PBEsol ΔSCF on r2SCAN+rVV10 geometries gives a surface Hf atom (bonded to 7 O; 1.8 Å below the adsorbate-free surface's top heavy atom) beside intact adsorbed NbCl5 on surface-hydroxylated m-HfO$_{2}$(-111) (2.3 OH_t and 2.3 OH_br per nm²) (coverage 0.76 per nm²) (remark: its lab check passed, but had no case like this; its calibration, in a metal, may not carry over; a bond of the surface opens; less sure for a transition metal in a compound) an E$_{B}$(Hf 4f7/2) (adsorbate-free surface E$_{vac}$ = 0, calibrated to one experimental line) of 21.12 eV.